Computed values

optB88-vdW gives K6H4IBr [C2/m] a volume of 28.2 Å³/atom.
DFT-r2SCAN gives SrZnS$_2$O$_8$ [P$\bar{3}$m1] a volume of 13.2 Å³/atom.
HSEsol gives L12 Mn$_3$Ge [Pm$\bar{3}$m] (-1% biaxial strain in the (001) plane) (remark: doubtful) a volume of 15.9 Å³/atom.
DFT-r2SCAN predicts that Ti$_6$SeO$_5$ [P$\bar{6}$2m] has a volume of 10.9 Å³/atom.
DFT-r2SCAN predicts that Cs$_2$NaSbBr$_6$ [Fm$\bar{3}$m] has a volume of 36.6 Å³/atom.
DFT-r2SCAN gives IrAuSn$_4$ intermetallic [P4/mmm] a volume of 23.2 Å³/atom.
AM05 gives GeSi$_2$C$_2$Sn [I$\bar{4}$m2] a volume of 15.4 Å³/atom.
DFT-r2SCAN gives InGa3PSb3 [P3m1] (-1% uniaxial strain along [0001]) a volume of 28.0 Å³/atom.
DFT-PBEsol gives ScNbMoGa [Cmm2] (remark: doubtful: it relaxed to a cell whose proportions differ from the given one's by over 8%) a volume of 17.1 Å³/atom.
PET-MAD-S 1.6 (machine-learned potential) predicts that LuLi2GaS4 [I-4] has a volume of 22.1 Å³/atom.
DFT-r2SCAN gives NbCo$_3$Al$_2$ intermetallic [P4/mmm] a volume of 12.1 Å³/atom.
HSE12s predicts that ScAlIn intermetallic [F$\bar{4}$3m] has a volume of 23.0 Å³/atom.